{"compound": "Ni₂VTiGe₄", "space_group": "I4/mmm", "method": "DFT-LDA", "average DOS within approximately ±0.4 eV of the Fermi level [states/eV per atom]": 0.734}
{"compound": "Ir₃V", "space_group": "Pm-3m", "system": "zirconium replacing vanadium, 25% Zr doping", "method": "AM05", "average DOS within approximately ±0.4 eV of the Fermi level [states/eV per atom]": 0.583}
{"compound": "ordered PtSe₁.₅Te₀.₅", "space_group": "P2/m", "system": "neutral vacant tellurium site, 24 atoms per supercell", "method": "HSE06 hybrid DFT", "average DOS within approximately ±0.4 eV of the Fermi level [states/eV per atom]": 0.239}
{"compound": "MgRu6As4", "space_group": "P-6m2", "system": "Au substituting for Ru (4-fold site), 1 in 18", "method": "r2SCAN meta-GGA", "average DOS within approximately ±0.4 eV of the Fermi level [states/eV per atom]": 0.541}
{"compound": "AlRh₄Mn₂Si", "space_group": "P4/mmm", "method": "SOGGA", "average DOS within approximately ±0.4 eV of the Fermi level [states/eV per atom]": 0.362, "spin polarisation of the electronic states near the Fermi level [%]": 51.82, "largest on-site spin moment [μ_B]": 3.588, "E_MAE (easy axis > 0) [meV/atom]": 0.008, "MCA energy density (+ easy axis, − easy plane) [MJ/m³]": 0.099, "μ_orb of the most magnetic element [μ_B]": 0.021}
{"compound": "MoTaHf₂Si₂", "space_group": "Pmc2₁", "system": "vanadium replacing tantalum, sublattice concentration 1/4", "method": "HSE06 hybrid DFT", "average DOS within approximately ±0.4 eV of the Fermi level [states/eV per atom]": 0.216}
{"compound": "Ag₂TeSe₄", "space_group": "Pbam", "system": "vanadium replacing tellurium, sublattice concentration 1/4", "method": "DFT (PBEsol)", "average DOS within approximately ±0.4 eV of the Fermi level [states/eV per atom]": 0.371, "spin polarisation of the electronic states near the Fermi level [%]": 14.07, "total spin moment ms of the cell [μ_B]": 1.182, "largest on-site spin moment [μ_B]": 1.161}
{"compound": "CuNiBa₂", "space_group": "R3m", "system": "neutral copper on the nickel site, 28 atoms per supercell", "method": "r2SCAN meta-GGA", "average DOS within approximately ±0.4 eV of the Fermi level [states/eV per atom]": 0.816}